r2SCAN+rVV10//rev-vdW-DF2 gives N2H4* dissociation to NH2NH* + H* on F/Ru(0001) with 11.8 F atoms/nm² (simulation cell of 1.02 nm² in the surface plane) (remark: the same calculation in rev-vdW-DF2 missed its lab check on clean surfaces' barriers; the barrier may be too high, as the path starts above the reactants' lowest state; any barrier to entering the layer is left out) a transition-state energy referenced to the vapour-phase reactant of -0.77 eV.
optB88-vdW//rev-vdW-DF2 gives the elementary step Zn(C2H5)2* → Zn(C2H5)* + C2H5* on Ir(111) at an Cl precoverage of 6.8 nm⁻² (simulation cell of 1.03 nm² in the surface plane) (remark: the same calculation in rev-vdW-DF2 missed its lab check on clean surfaces' barriers; the saddle is mainly another motion than the bond's breaking) a transition-state energy referenced to the vapour-phase reactant of -1.37 eV and a difference in gas-referenced transition-state energy between the covered and clean surfaces (covered − clean) of 0.43 eV.
RPBE//rev-vdW-DF2 gives the reaction Mo((CH3)3CN)2Cl2* → Mo((CH3)3CN)2Cl* + Cl* on Mo(110) precovered with 6.8 Cl per nm² (simulation cell of 1.75 nm² in the surface plane) (remark: an earlier saddle may be higher) a transition-state energy referenced to the vapour-phase reactant of 1.97 eV.
optB88-vdW//rev-vdW-DF2 gives the surface reaction HCOOH(ads) → HCOO(ads) + H(ads) on Rh(111) precovered with 1.9 ethylcyclopentadienyl groups per nm² (simulation cell of 1.57 nm² in the surface plane) (remark: the same calculation in rev-vdW-DF2 missed its lab check on clean surfaces' barriers; any barrier to entering the layer is left out) a transition-state energy referenced to the vapour-phase reactant of -0.57 eV.